Simulation summary

According to LAK on r2SCAN geometries, a Zn atom (bonded to 4 O at 1.91 to 2.02 Å) in amorphous InGaZnO4 (cooled at 3 K/ps) (defect-free, quenched sample 2) (remark: such values missed their lab check; a learned potential made the glass) has a ⁶⁷Zn quadrupolar coupling constant C_Q of -19.7 MHz.